DFT results

Crystal	Space group	System	Theory	Remark	Result
Ti-Ta-Al compound TiTaAl6	Cmmm	+3% biaxial strain in the (010) plane	PET-OMAD-S (machine-learned potential)	-	energy relative to the unstrained cell 22.72 meV/atom; mean in-plane stress, positive in tension 7.378 GPa
potassium bismuth niobium oxide (K3BiNb2O9)	P4mm	+3.6% biaxial strain in the (001) plane	GGA-PBE	doubtful	energy relative to the unstrained cell 33.26 meV/atom
magnesium zinc sulfide (MgZn4S5)	R3m	-1.5% biaxial strain in the (0001) plane	r²SCAN	-	energy relative to the unstrained cell 4.267 meV/atom; mean in-plane stress, positive in tension -2.306 GPa
aluminum nitride (AlN)	Fm-3m	-1% biaxial strain in the (111) plane	MEAM (force field)	-	energy relative to the unstrained cell 3.918 meV/atom; mean in-plane stress, positive in tension -7.527 GPa
GeSiO4	Cmmm	+3% biaxial strain in the (001) plane	WC	-	energy relative to the unstrained cell 19.06 meV/atom; mean in-plane stress, positive in tension 11.08 GPa
lanthanum chromium germanide (LaCrGe3)	P63/mmc	+1.5% uniaxial strain along [11-20]	PET-OMat-S (machine-learned potential)	-	energy relative to the unstrained cell 2.116 meV/atom; uniaxial stress, positive in tension 2.350 GPa
molybdenum tungsten selenide (MoW3Se8)	-	2D sheet, +2% biaxial strain in its plane	r²SCAN	-	energy relative to the unstrained cell 11.34 meV/atom; mean in-plane stress, positive in tension 2.826 N/m
gallium sulfide (GaS)	R-3m	+2.4% biaxial strain in the (0001) plane, other dimensions held	r²SCAN+rVV10	-	energy relative to the unstrained cell 11.24 meV/atom; mean in-plane stress, positive in tension 3.286 GPa
spinel Co2SiO4	-	-0.5% biaxial strain in the (001) plane	rigid-ion Morse (force field)	-	energy relative to the unstrained cell 0.447 meV/atom; mean in-plane stress, positive in tension -1.493 GPa
indium nitride (InN)	F-43m	+3% biaxial strain in the (111) plane, other dimensions held	GFN1-xTB (tight binding)	-	energy relative to the unstrained cell 15.96 meV/atom; mean in-plane stress, positive in tension 4.647 GPa
PdSeS	Pca21	-0.75% biaxial strain in the (001) plane	rVV10	-	energy relative to the unstrained cell 0.906 meV/atom; mean in-plane stress, positive in tension -0.908 GPa
platinum palladium nickel germanide (PtPd2NiGe4)	Pm	-4.5% biaxial strain in the (001) plane, other dimensions held	PET-OMAD-S (machine-learned potential)	-	energy relative to the unstrained cell 71.83 meV/atom; mean in-plane stress, positive in tension -18.92 GPa
V-Al compound V2Al5	P4/mbm	+1% uniaxial strain along [100]	MACE-MPA-0 (machine-learned potential)	-	energy relative to the unstrained cell 1.004 meV/atom; uniaxial stress, positive in tension 2.036 GPa
zinc-blende GaAs	F-43m	+2% biaxial strain in the (001) plane	r²SCAN	-	energy relative to the unstrained cell 6.447 meV/atom; mean in-plane stress, positive in tension 2.285 GPa
lead cadmium telluride (Pb3CdTe4)	Imma	-0.8% biaxial strain in the (100) plane	r²SCAN	-	energy relative to the unstrained cell 1.775 meV/atom; mean in-plane stress, positive in tension -1.009 GPa
sodium magnesium arsenide (NaMgAs)	P4/nmm	-0.5% uniaxial strain along [100]	r²SCAN	-	energy relative to the unstrained cell 0.140 meV/atom; uniaxial stress, positive in tension -0.395 GPa
Mg6CdFeO8	P4/mmm	-0.5% biaxial strain in the (001) plane	PET-OMat-S (machine-learned potential)	-	energy relative to the unstrained cell 0.405 meV/atom; mean in-plane stress, positive in tension -1.253 GPa
tetragonal BaO2	I4/mmm	-2% biaxial strain in the (110) plane	GGA-PBE	-	energy relative to the unstrained cell 6.499 meV/atom; mean in-plane stress, positive in tension -3.015 GPa
WMo3S6Se2	Cm	+1.5% biaxial strain in the (100) plane	PET-OMAD-S+D3(BJ) (machine-learned potential)	-	energy relative to the unstrained cell 6.436 meV/atom; mean in-plane stress, positive in tension 4.013 GPa
SnPtS4	P2/m	-0.75% biaxial strain in the (001) plane	MACE-MPA-0+D3(BJ) (machine-learned potential)	-	energy relative to the unstrained cell 0.709 meV/atom; mean in-plane stress, positive in tension -0.747 GPa
h-ScN	P63/mmc	-3% uniaxial strain along [0001], other dimensions held	AM05	doubtful: it includes the strain energy of another functional's geometry	energy relative to the unstrained cell 18.80 meV/atom
Zr10Al6O	P-31m	-3.6% biaxial strain in the (11-20) plane	PET-MAD-S 1.6 (machine-learned potential)	-	energy relative to the unstrained cell 27.86 meV/atom; mean in-plane stress, positive in tension -6.527 GPa
scandium titanium nitride (ScTi3N4)	Pm-3m	-2% biaxial strain in the (001) plane	PET-OMAD-S (machine-learned potential)	-	energy relative to the unstrained cell 16.48 meV/atom; mean in-plane stress, positive in tension -14.55 GPa
Ag5PS4I2	Amm2	-1% biaxial strain in the (001) plane	GGA-PBEsol	-	energy relative to the unstrained cell 0.751 meV/atom; mean in-plane stress, positive in tension -0.513 GPa